| formula | space group | case | method | N(E) within ~0.2 eV of E$_{F}$ [states/eV per atom] |
|---|---|---|---|---|
| La3Pt3P2 | - | (001) film, about 8 Å thick (on the ordered crystal's own axes), with Ag for the outermost Pt | optB86b-vdW | 0.671 |
| (010) Zn$_{5}$RhY$_{6}$ surface | No. 65 | 14.8 Å thick layer | optPBE-vdW | 0.786 |